Calculations on Cd4HgSeTe4 in Imm2 with GGA-PBEsol yield a shear modulus (Hill average) of 14.17 GPa, a Young's modulus (Hill average) of 38.29 GPa, a Poisson's ratio (Hill average) of 0.351, a longitudinal speed of sound in a polycrystal of 3.146 km/s and a transverse speed of sound in a polycrystal of 1.507 km/s.
With PET-OMat-S+D3(BJ) (machine-learned potential), we obtain for GeMg4N8SiTi2 in Pm, No. 6 a shear modulus (Hill average) of 70.67 GPa, a Young's modulus (Hill average) of 183.8 GPa, a highest zone-centre vibration of the computed cell of 826.3 cm⁻¹, an energy of mixing from Mg2TiSiN4 and Mg2TiGeN4 in the Pmn21 structure of 1.959 meV/atom, a Poisson's ratio (Hill average) of 0.300 and a longitudinal speed of sound in a polycrystal of 8.311 km/s.
Calculations on Ga4SSe3 in Cm, No. 8 with r²SCAN+D3(BJ) yield a shear modulus (Hill average) of 20.33 GPa, a Young's modulus (Hill average) of 50.32 GPa, an energy of mixing from GaSe and GaS in the R3m structure of 5.463 meV/atom and a Poisson's ratio (Hill average) of 0.237.
Calculations on GeSi11 in C2, No. 5 with PET-OMAD-S (machine-learned potential) yield a shear modulus (Hill average) of 49.02 GPa, a Young's modulus (Hill average) of 120.1 GPa, a highest zone-centre vibration of the computed cell of 497.9 cm⁻¹, a Poisson's ratio (Hill average) of 0.225, a Vickers hardness (empirical estimate) of 7.403 GPa and a longitudinal speed of sound in a polycrystal of 6.812 km/s.
Calculations on ZrIr2Si in Cmcm with PET-MAD-S 1.6 (machine-learned potential) yield a shear modulus (Hill average) of 75.12 GPa, a Young's modulus (Hill average) of 202.0 GPa, a Poisson's ratio (Hill average) of 0.344, a longitudinal speed of sound in a polycrystal of 4.842 km/s, a transverse speed of sound in a polycrystal of 2.358 km/s and an elastic Debye temperature of 316.5 K.
With PET-OMat-S (machine-learned potential), we obtain for Ru4Rh3 in P63/m a shear modulus (Hill average) of 141.4 GPa, a Young's modulus (Hill average) of 361.9 GPa, an elastic constant C11 of 475.1 GPa, an elastic constant C12 of 164.5 GPa, an elastic constant C13 of 163.1 GPa and an elastic constant C33 of 535.2 GPa.
Calculations on BaFLaS2 in P4/nmm, No. 129 with PET-MAD-S 1.6 (machine-learned potential) yield a shear modulus (Hill average) of 20.47 GPa, a Young's modulus (Hill average) of 54.16 GPa, an elastic constant C11 of 94.86 GPa, an elastic constant C12 of 36.37 GPa, an elastic constant C13 of 34.13 GPa and an elastic constant C33 of 67.01 GPa.
Calculations on Co4NiPt4 in I4/mmm, No. 139 with EAM (force field) yield a shear modulus (Hill average) of 59.96 GPa, a Young's modulus (Hill average) of 165.0 GPa, an elastic constant C11 of 323.2 GPa, an elastic constant C12 of 146.8 GPa, an elastic constant C13 of 197.9 GPa and an elastic constant C33 of 258.8 GPa.
Calculations on BaCaO6Zn4 in C2/m, No. 12 with rigid-ion Morse (force field) yield a shear modulus (Hill average) of 55.18 GPa, a Young's modulus (Hill average) of 144.1 GPa, a highest zone-centre vibration of the computed cell of 697.1 cm⁻¹, a Poisson's ratio (Hill average) of 0.305, a longitudinal speed of sound in a polycrystal of 5.691 km/s and a transverse speed of sound in a polycrystal of 3.012 km/s.
Calculations on MnPbSnZr6 in P-6, No. 174 with PET-OMat-S (machine-learned potential) yield a shear modulus (Hill average) of 48.01 GPa, a Young's modulus (Hill average) of 123.8 GPa, a highest zone-centre vibration of the computed cell of 213.0 cm⁻¹, an energy of mixing from Zr6MnSn2 and Zr6MnPb2 in the P-62m structure of 0.477 meV/atom, a Poisson's ratio (Hill average) of 0.290 and a longitudinal speed of sound in a polycrystal of 4.550 km/s.
Calculations on Pd2AuCu2 in Cmcm with SevenNet-0 (machine-learned potential) yield a shear modulus (Hill average) of 25.92 GPa, a Young's modulus (Hill average) of 73.52 GPa, a highest zone-centre vibration of the computed cell of 190.3 cm⁻¹, a Poisson's ratio (Hill average) of 0.418, a longitudinal speed of sound in a polycrystal of 3.887 km/s and a transverse speed of sound in a polycrystal of 1.458 km/s.
Calculations on BaCo2F6 in P-31m, No. 162 with PET-OMat-S (machine-learned potential) yield a shear modulus (Hill average) of 19.95 GPa, a Young's modulus (Hill average) of 53.92 GPa, an elastic constant C11 of 88.29 GPa, an elastic constant C12 of 52.01 GPa, an elastic constant C13 of 47.13 GPa and an elastic constant C33 of 78.05 GPa.
Calculations on cubic BaF2 in Fm-3m, No. 225 with GGA-PBEsol yield a shear modulus (Hill average) of 25.88 GPa, a Young's modulus (Hill average) of 68.14 GPa, an elastic constant C11 of 96.01 GPa, an elastic constant C12 of 44.76 GPa, an elastic constant C44 of 26.05 GPa and a Poisson's ratio (Hill average) of 0.316. In experiments on it, the shear modulus is 25.1 GPa (fluorite), the Young's modulus is 65 GPa (cubic, polycrystal, 293 K), the C11 is 91 GPa, the C12 is 41 GPa (frankdicksonite, single crystal, 298 K), the C44 is 25.3 GPa (frankdicksonite, single crystal, 298 K) and the Poisson's ratio is 0.307 (298 K, Hill average of single-crystal elastic constants).
Calculations on Al11Cu5 in P4mm, No. 99 with PET-MAD-S 1.6 (machine-learned potential) yield a shear modulus (Hill average) of 49.51 GPa, a Young's modulus (Hill average) of 128.1 GPa, an elastic constant C11 of 183.1 GPa, an elastic constant C12 of 66.11 GPa, an elastic constant C13 of 62.33 GPa and an elastic constant C33 of 180.6 GPa.
With rev-vdW-DF2, we obtain for PdS4Sn in P-1, No. 2 a shear modulus (Hill average) of 25.56 GPa, a Young's modulus (Hill average) of 64.49 GPa and a Poisson's ratio (Hill average) of 0.261.
With PET-OMat-S+D3(BJ) (machine-learned potential), we obtain for Al2CS in I-42d a shear modulus (Hill average) of 68.67 GPa, a Young's modulus (Hill average) of 172.4 GPa, an elastic constant C11 of 179.3 GPa, an elastic constant C12 of 82.77 GPa, an elastic constant C13 of 90.91 GPa and an elastic constant C33 of 170.5 GPa.